Simulation summary

When triclinic Ba4Ti11O26 in P1 is calculated with HSE06, the theoretical band-gap energy is 4.20 eV.

When Co2MnFe3(PO4)6 in R3 is calculated with r2SCAN+U, the Co 3d PDOS per atom integrated over occupied states is 7.0, the centroid of the occupied Co 3d PDOS (E_VBM = 0) is -3.69 eV, the Mn 3d PDOS per atom integrated over occupied states is 4.8, the centroid of the occupied Mn 3d PDOS (E_VBM = 0) is -4.45 eV, the Fe 3d PDOS per atom integrated over occupied states is 5.6 and the centroid of the occupied Fe 3d PDOS (E_VBM = 0) is -5.61 eV.

We ran r2SCAN on tetragonal Mg5PtAg4 in P4/mmm and found that its DOS at the Fermi level is 0.30 per eV per atom.

We ran r2SCAN+rVV10 on triclinic C9H7N5 in P-1 and found that its hole effective mass along b is 2.1 m0, its effective hole mass along a direction tilted 26° from the normal to the b–c plane is 6.8 m0 and its hole effective mass along a direction 13° from [1−11] is 19 m0.

When monoclinic Ca2Ir2Si2C in C2/m is calculated with r2SCAN, the formation energy from the elements is -0.71 eV atom⁻¹.

We ran r2SCAN+U shifted to the HSE06 gap on monoclinic Rb3Ag2UCl9 in C2/m and found that its n(589 nm) nearly ⊥ bc is 1.84, its n (E ∥ b, λ = 589 nm) is 1.93 and its n(589 nm) at 8° from c is 1.98.

When tetragonal Y3Pd2Ag in P4/mmm is calculated with r2SCAN, the (ρλ)_max (worst transport axis) is 14.1 ×10⁻¹⁶ Ω m².

We ran r2SCAN+U on RbK2Ni2F7 in I4/mmm and found that its electron effective mass in the ab plane is 3.0 m0.

When cubic ScRhAuZn in F-43m is calculated with r2SCAN, the Sc 3d PDOS per atom integrated over occupied states is 1.9, the scandium 3d band centre (filled states only, Fermi level at zero) is -2.85 eV, the Rh 4d PDOS per atom integrated over occupied states is 8.6, the rhodium 4d band centre (filled states only, Fermi level at zero) is -2.26 eV, the Au 5d PDOS per atom integrated over occupied states is 9.6 and the gold 5d band centre (filled states only, Fermi level at zero) is -5.45 eV.

We ran r2SCAN on the 119Sn Mössbauer spectrum of SrSn(PO4)2 in C2/c and found that its Sn isomer shift relative to CaSnO3 or SnO2 is -0.18 mm/s, its electric quadrupole splitting at the tin nucleus is 0.46 mm/s, its V_zz(Sn) is -5.39 ×10²¹ V/m² and its (V_xx − V_yy)/V_zz at the Sn site is 0.39.

We ran r2SCAN+rVV10 on orthorhombic SrSeBr in Cmce and found that its closest Se–Se contact distance is 2.75 Å and its NN Sr–Br separation is 3.05 Å.

We ran r2SCAN on LiNpCu2P2 in P-3m1 and found that its DOS at the Fermi level is 0.098 per eV per atom.